First-principles data

Calculations on Ba2Mg3In4Ga (space group P-4m2, No. 115) with r²SCAN yield an ε2^inter(3 eV) of 12 and an ε2^inter(5 eV) of 3.6.